[harmonic transition-state theory on rev-vdW-DF2] reaction Co(EtCp)2* → Co(cyclo[C(CHCH3)CHCHCHCH])(EtCp)* + H* on Al/Co-terminated CoAl(110) precovered with 1.9 CH3CH(CH2)CH3 per nm², 1.6 nm² cell (remark: this method missed its lab check on clean surfaces' barriers; the program warned about an electronic state; any barrier to entering the layer is left out; may be too fast, as any rise to the separated fragments isn't counted): log10 of the reaction probability per collision from the gas (300 °C, if the layer doesn't block it) = 0.0
[DFT-LDA] 4-formula-unit perovskite SrTiO3 cell containing 1 Ga in place of Ti and 1 H on interstitial sites, lowest arrangement found, stress-free, space group Pm, pseudocubic axes a ≤ b ≤ c (remark: the same calculation in r2SCAN+rVV10 missed its lab check; the cell is polar, so this may be a frozen ferroelectric's response; omits the quantum motion that keeps real SrTiO3 non-polar): soft-mode frequency along a = 141 cm-1, soft-mode frequency along b = 95 cm-1, soft-mode frequency along c = 95 cm-1, soft-mode share of the ionic permittivity along a = 0.29, soft-mode share of the ionic permittivity along b = 0.13, soft-mode share of the ionic permittivity along c = 0.46